DFT results

## NiRbO2 [C2/m, no. 12]
r²SCAN+U results
mass per unit volume: 5.65 g/cm^3
decomposition energy ΔE_d (compound minus competing phases): 148 meV atom⁻¹

## TaLiN2 [I4_1/amd, no. 141]
PBE results
mass per unit volume: 8.79 g/cm^3
decomposition energy ΔE_d (compound minus competing phases): -59 meV atom⁻¹
cohesive energy: 6.15 eV per atom

## InNa3O3 [P-1, no. 2]
PBE results
mass per unit volume: 3.55 g/cm^3
decomposition energy ΔE_d (compound minus competing phases): 57 meV atom⁻¹
cohesive energy: 3.54 eV per atom

## AlPd6Fe [Fm-3m, no. 225]
r2SCAN results
mass per unit volume: 10.37 g/cm^3
cohesive energy: 4.48 eV per atom
density of states at the Fermi level: 0.749 per eV per atom

## Cs3KCl4 [P4/mmm]
r²SCAN+rVV10 results
mass per unit volume: 3.73 g/cm^3
decomposition energy ΔE_d (compound minus competing phases): 25 meV atom⁻¹
cohesive energy: 3.37 eV per atom

## Fe5Li2S8 [I-4m2, no. 119]
r2SCAN results
mass per unit volume: 3.03 g/cm^3
decomposition energy ΔE_d (compound minus competing phases): 135 meV atom⁻¹
cohesive energy: 3.95 eV per atom

## Li2BeAl [F-43m]
PBE results
mass per unit volume: 1.57 g/cm^3
decomposition energy ΔE_d (compound minus competing phases): 95 meV atom⁻¹
cohesive energy: 2.63 eV per atom
density of states at the Fermi level: 0.25 per eV per atom

## GdPdHg [P-62m]
r2SCAN results
mass per unit volume: 11.77 g/cm^3
decomposition energy ΔE_d (compound minus competing phases): -35 meV atom⁻¹
cohesive energy: 3.59 eV per atom
density of states at the Fermi level: 0.63 per eV per atom

## mu-Fe7Ta6
PBE results
mass per unit volume: 13.42 g/cm^3
decomposition energy ΔE_d (compound minus competing phases): -11 meV atom⁻¹
cohesive energy: 6.62 eV per atom
density of states at the Fermi level: 0.84 per eV per atom

## RbCuSe [Pmma]
r²SCAN+rVV10 results
mass per unit volume: 4.39 g/cm^3
decomposition energy ΔE_d (compound minus competing phases): 13 meV atom⁻¹
cohesive energy: 3.34 eV per atom

## U2AsN2 [P-3m1, no. 164]
PBE results
mass per unit volume: 11.26 g/cm^3
cohesive energy: 6.50 eV per atom
density of states at the Fermi level: 1.39 per eV per atom

## AuLuGe [P6_3mc, no. 186]
r2SCAN results
mass per unit volume: 12.35 g/cm^3
decomposition energy ΔE_d (compound minus competing phases): -66 meV atom⁻¹
cohesive energy: 4.70 eV per atom
density of states at the Fermi level: 0.107 per eV per atom

## U3Ce4O12 [P-3m1, no. 164]
r²SCAN+U results
mass per unit volume: 8.64 g/cm^3
decomposition energy ΔE_d (compound minus competing phases): 18 meV atom⁻¹

## V4Ba3K4O15 [R-3m, no. 166]
r²SCAN+U results
mass per unit volume: 3.26 g/cm^3
decomposition energy ΔE_d (compound minus competing phases): 96 meV atom⁻¹

## Be2MgB2N4 [P4/m, no. 83]
PBE results
mass per unit volume: 3.11 g/cm^3
decomposition energy ΔE_d (compound minus competing phases): 316 meV atom⁻¹
cohesive energy: 5.54 eV per atom

## Sc2O2Se [P-3m1]
r2SCAN results
mass per unit volume: 4.66 g/cm^3
decomposition energy ΔE_d (compound minus competing phases): 11 meV atom⁻¹

## RuCaGe [P4/nmm, no. 129]
PBEsol results
mass per unit volume: 5.86 g/cm^3
density of states at the Fermi level: 0.39 per eV per atom

## VLiO2F2 [P2/c, no. 13]
r²SCAN+U results
mass per unit volume: 3.35 g/cm^3
decomposition energy ΔE_d (compound minus competing phases): 36 meV atom⁻¹

## Ca2CuAs2 [P63/mmc]
r2SCAN results
mass per unit volume: 4.29 g/cm^3
decomposition energy ΔE_d (compound minus competing phases): 90 meV atom⁻¹
cohesive energy: 3.76 eV per atom
density of states at the Fermi level: 0.54 per eV per atom

## CaNaSb [P-62m, no. 189]
r2SCAN results
mass per unit volume: 3.54 g/cm^3
decomposition energy ΔE_d (compound minus competing phases): -27 meV atom⁻¹
cohesive energy: 2.86 eV per atom

## NbWO3Br5 [P1]
vdW-DF3-opt2 results
mass per unit volume: 4.75 g/cm^3
decomposition energy ΔE_d (compound minus competing phases): 68 meV atom⁻¹

## CdTl2F4 [Pnnm, no. 58]
r2SCAN results
mass per unit volume: 7.15 g/cm^3
cohesive energy: 3.36 eV per atom

## ordered MnSe0.5S0.5 [Pmmn, no. 59]
r²SCAN+rVV10 results
mass per unit volume: 5.07 g/cm^3
decomposition energy ΔE_d (compound minus competing phases): 8 meV atom⁻¹
cohesive energy: 4.19 eV per atom

## BiLuO2Cl2 [P4mm, no. 99]
r2SCAN results
mass per unit volume: 7.74 g/cm^3
decomposition energy ΔE_d (compound minus competing phases): 40 meV atom⁻¹
cohesive energy: 4.84 eV per atom

## MoOs2Ir [Cmcm]
PBE results
mass per unit volume: 19.00 g/cm^3
decomposition energy ΔE_d (compound minus competing phases): -37 meV atom⁻¹
cohesive energy: 7.82 eV per atom
density of states at the Fermi level: 0.46 per eV per atom

## ordered Ba0.5Sr0.5Cd2 [Imm2, no. 44]
r2SCAN results
mass per unit volume: 6.12 g/cm^3
decomposition energy ΔE_d (compound minus competing phases): 8 meV atom⁻¹
cohesive energy: 1.72 eV per atom
density of states at the Fermi level: 0.62 per eV per atom

## ruthenium disulfide [I-4m2, no. 119]
r2SCAN results
mass per unit volume: 5.19 g/cm^3
decomposition energy ΔE_d (compound minus competing phases): 278 meV atom⁻¹
cohesive energy: 4.49 eV per atom
experimental value: RuS2 (C2 type, Pa-3): density 6.14 g/cm³; RuS2 (Pa-3): cohesive energy 4.87 eV per atom (heats of formation)

## Tl2RbIBr2 [P-3m1, no. 164]
r²SCAN+rVV10 results
mass per unit volume: 5.50 g/cm^3
decomposition energy ΔE_d (compound minus competing phases): 23 meV atom⁻¹
cohesive energy: 2.86 eV per atom

## CrNiLiF6 [P4_2nm, no. 102]
PBE results
mass per unit volume: 3.86 g/cm^3
cohesive energy: 4.36 eV per atom

## CoNiF6 [P2_1/c, no. 14]
r²SCAN+U results
mass per unit volume: 4.29 g/cm^3
decomposition energy ΔE_d (compound minus competing phases): 18 meV atom⁻¹

## HfSiO4 [I41/amd]
r2SCAN results
mass per unit volume: 6.95 g/cm^3
cohesive energy: 7.18 eV per atom
experimental value: density 7 g/cm³ (tetragonal, 298 K)

## delafossite copper indium oxide [R-3m, no. 166]
r2SCAN results
mass per unit volume: 6.39 g/cm^3
decomposition energy ΔE_d (compound minus competing phases): 21 meV atom⁻¹
cohesive energy: 4.32 eV per atom